Computed values

trigonal Ca2YS3 [P-3m1], [0001] axis strained uniaxially by +1.5% by r2SCAN → average transverse strain -0.395 %